Calculated properties

a-InGaZnO (In:Ga:Zn = 2:1:2) with one O atom replaced by Cl, first shell of the O site before the defect is introduced: Ga at 1.82 Å, In at 2.17, 2.27 and 2.31 Å
functional: DD-PBE0
remark: a learned potential made the glass; not checked against measurements; one site in one model
Fermi level, counted upwards from the conduction band minimum, at which the ion takes two electrons and parts into a neutral O vacancy and a distant ion (charge +1): 0.27 eV

gaseous CrF5, name: chromium pentafluoride
functional: G0W0@ωB97X-D3(BJ)//ωB97X-D3(BJ)
remark: not checked against measurements
ionization energy of occupied level 13, counted from the highest, degenerate levels grouped: 36.5 eV
ionization energy of occupied level 14, counted from the highest, degenerate levels grouped: 37.7 eV
ionization energy of occupied level 15, counted from the highest, degenerate levels grouped: 38.4 eV

CH3OH(ads) → CH3O(ads) + H(ads) on Mo(110) at a CH2CHCHCH2 precoverage of 1.8 nm⁻², periodic surface cell of 1.12 square nanometres
functional: optB88-vdW//rev-vdW-DF2
remark: the same calculation in rev-vdW-DF2 missed its lab check on clean surfaces' barriers; the layer has a lower arrangement that the search missed
Ea from the adsorbed reactant: 0.15 eV
reverse reaction barrier with respect to separately adsorbed products: 1.83 eV
transition-state energy relative to that on the clean surface, both referenced to the gas phase: -0.02 eV

Hf0.25Zr0.75O2 with the monoclinic P21/c structure, Y acceptors on 6.25% of the cation sublattice, O-site vacancies (1.56%) providing charge compensation, fully relaxed, single Zr23Hf7Y2O63 SQS
functional: HSE06 on r2SCAN+rVV10 geometries
remark: not checked against measurements
ΔE relative to the polar Pca2_1 phase: -59.5 meV per formula unit

H_i near the interface of Al0.25Ga0.75As grown pseudomorphically on GaAs(001), site 5.7 Å into the GaAs layer from interface 1, +1 charge state bonded to 1 As + 1 Ga, -1 charge state bonded to 1 Ga
functional: r2SCAN
remark: one site in one model; shallow levels aren't counted; its depth differs with its charge
lowest-energy charge state with the Fermi level at the GaAs valence band edge: 1 e
stable charge state at the CBM of GaAs: -1 e

amorphous phase of In-Ga-Zn-O with 1:3:2 cation stoichiometry, Zn atom (bonded to 4 O; 2.66 Å from the defect) at interstitial H (charge -1; as a hydroxyl; nearest metals Zn at 2.6 Å, Zn at 2.7 Å, Ga at 2.7 Å, In at 2.8 Å and Ga at 2.9 Å)
functional: r2SCAN
remark: not checked against measurements; a learned potential made the glass; metals trap two of the electrons, and in HSE06 such forms are almost never as stable as charge +1; without the cell's charged background, about 0.2 eV higher per unit of positive charge; with the core hole its sign may differ
Zn 1s BE shift (initial state only) vs. mean Zn BE of the defect-free film: -0.24 eV
initial-state Zn 1s core-level binding energy shift relative to the same atom in the defect-free structure: -0.06 eV

GaN, Ga-site W, charge +1, spin 1, about C3v symmetry, nucleus: Ga with 4 N at 1.93 to 1.98 Å, 3.24 Å from the atom with the most spin, mean of 6 alike
functional: HSE06
remark: the isotropic part lacks core polarization
⁶⁹Ga A-tensor eigenvalue of least magnitude: 51.5 MHz
intermediate-magnitude principal value of the ⁶⁹Ga hyperfine tensor: 51.7 MHz
⁶⁹Ga principal hyperfine coupling constant (largest in magnitude): 59.6 MHz

wurtzite Al0.67Sc0.33N(0001) capacitor with shorted VN(001) electrodes, 8 cation layers thick, ordered alloy with zigzag minority-cation chains, rocksalt VN strained to match the film, abrupt interfaces, single domain, layers numbered from the interface the polarization points away from
functional: r2SCAN+rVV10
remark: not checked against measurements
out-of-plane component of the cation–anion relative polar displacement for cation layer 1: 0.45 Å
out-of-plane component of the cation–anion relative polar displacement for cation layer 2: 0.47 Å
out-of-plane component of the cation–anion relative polar displacement for cation layer 3: 0.47 Å
out-of-plane component of the cation–anion relative polar displacement for cation layer 4: 0.47 Å
out-of-plane component of the cation–anion relative polar displacement for cation layer 5: 0.47 Å
out-of-plane component of the cation–anion relative polar displacement for cation layer 6: 0.46 Å

the reaction HCOOH* + F* → HCOO* + HF* on Ru(0001) precovered with 11.8 F per nm², 1.02 nm² cell
functional: r2SCAN+rVV10//rev-vdW-DF2
remark: the same calculation in rev-vdW-DF2 missed its lab check on clean surfaces' barriers; only an estimate, as no saddle converged; it binds differently on the clean surface
transition-state energy relative to that on the clean surface, both referenced to the gas phase: 1.63 eV

second transition state in the aqueous cleavage of the B-O bond of BF2-OSi(OH)3 (a cluster model of borosilicate glass) by water (helped by NH3), 3 further explicit waters, etchant at 1 mol/L, associative path; at this point: H transfer
functional: ωB97M-V/SMD//B3LYP-D4
WBI(B–O_leaving): 0.70
charge of the central B in Knizia's intrinsic atomic orbital scheme: 1.00 e
IAO charge on the leaving O: -0.83 e

clean Ti(0001), ordered monolayer of the phosphonic acid C10H6F17O3P (R-PO(OH)2 → RPO3H* + ½ H2, R = 1H,1H,2H,2H-perfluorodecyl), 2.69 molecules/nm², 1 per cell
functional: r2SCAN+rVV10 on rev-vdW-DF2 geometries
remark: this kind of calculation missed its lab check; r2SCAN+rVV10's magnetism here may be an artefact; such changes were mostly too negative; a packing that reacted further is lower, so the layer may not last; without spin, though the layer may be magnetic
ΔΦ: -1.11 eV

non-crystalline In-Ga oxide of metal composition In:Ga = 1:2, Ga atom (bonded to 4 O; 3.67 Å from the defect) at an O vacancy holding one H (charge -1; as H on metal; the missing O was bonded to 3 Ga; nearest metals Ga at 2.0 Å, Ga at 2.0 Å, Ga at 2.6 Å, In at 3.2 Å and Ga at 3.3 Å)
functional: r2SCAN
remark: such values missed their lab check; a learned potential made the glass; metals trap two of the electrons, and in HSE06 such forms are almost never as stable as charge +1
⁷¹Ga QCC (C_Q): -18.5 MHz
EFG tensor asymmetry: 0.57

theta-Al2O3, O-site N, O site with Al coordination number 4 and average bond distance 1.93 Å, supercell moment 1 μB for charge 0, 0 μB for charge -1, metastable atomic arrangement for charge 0
functional: r2SCAN
remark: from an extrapolated curve; such values missed their lab check
ΔE_rel at q = 0, initial geometry q = -1: 1.23 eV
Huang–Rhys factor S for relaxation in charge state 0 from the geometry of charge state -1: 20

amorphous In-Zn oxide (In:Zn = 1:2), O atom (bonded to 1 In and 3 Zn; 3.04 Å from the defect) at interstitial H (charge +1; as a hydroxyl; nearest metals Zn at 2.2 Å, In at 2.5 Å, In at 2.7 Å, Zn at 2.8 Å and Zn at 2.9 Å)
functional: r2SCAN
remark: such values missed their lab check; a learned potential made the glass
NQCC C_Q for ¹⁷O: -2.24 MHz
EFG tensor asymmetry: 0.73

hydroxylated monoclinic HfO2(-111), with 2.3 terminal OH and 2.3 bridging OH per nm², those unreacted O-H bonds that were held in place (1 per cell) around the step (O)2HfCl2* + H2O → (O)2HfCl(OH)* + HCl (earlier: HfCl4 binds at O-H and loses Cl as HCl, then the grafted group loses Cl as HCl to another O-H), 1.3 nm² cell
functional: finite-field PBEsol
remark: not checked against measurements; each bond is taken as a local mode
ΣI_IR of their stretches (before the step, E ∥ surface normal): 11 km/mol

amorphous In-Ga oxide (In:Ga = 1:5), Ga atom (bonded to 4 O at 1.85 to 1.89 Å) (the highest in coupling of 3 such), defect-free, quenched sample 7
functional: r2SCAN
remark: such values missed their lab check; a learned potential made the glass
⁷¹Ga QCC (C_Q): 22.1 MHz
EFG tensor asymmetry: 0.64